First-principles data

Crystal	System	Functional	Remark	Reaction energy from total electronic energies [eV]	Reaction free energy ΔG(T = 200 °C, pi = 1 bar for each gas) [eV]	Reaction free energy ΔG(T = 300 °C, pi = 1 bar for each gas) [eV]	Reaction free energy ΔG(T = 400 °C, pi = 1 bar for each gas) [eV]
reaction Mo(CH2CHCH2)4(g) + NH3(g) → Mo(s) + 11/3 CH3CHCH2(g) + HCN(g)	-	optB88-vdW//rev-vdW-DF2	this method missed its lab check, putting depositions too far uphill	0.13	-2.75	-3.31	-3.85
the reaction RuCp2(g) + 20 O3(g) → Ru(s) + 10 CO2(g) + 5 H2(g) + 20 O2(g)	-	RPBE//rev-vdW-DF2	this method missed its lab check, putting depositions too far uphill	-69.62	-79.29	-81.22	-83.11
reaction Rh(C2H4)2(acac)(g) + 3 Zn(C2H5)2(g) → Rh(s) + 3 Zn(g) + 19/2 C2H4(g) + 2 CO(g) + 7/2 H2(g)	acac: acetylacetonate	rev-vdW-DF2	this method missed its lab check, putting depositions too far uphill	9.85	-0.50	-2.38	-4.25
reaction IrCl(CO)3(g) + 1/6 (CH3)2NNH2(g) → Ir(s) + 1/3 HCN(g) + 3 CO(g) + HCl(g)	-	RPBE//rev-vdW-DF2	this method missed its lab check, putting depositions too far uphill	2.45	0.11	-0.32	-0.75